{"compound": "Hf2CuAs", "space_group": "P21/m", "method": "DFT-r2SCAN", "bulk modulus K [GPa]": 153}